Q: What does OFR2 give for PdSiS2Te [C2/m, monoclinic]?
A: The hole effective mass mh* harmonically averaged over directions is 7.107 m_e.

Task: estimate the MS-B86bl result for Y3CoZn2Al3 [P-62m, hexagonal].
Answer: cell volume per atom 20 A^3/atom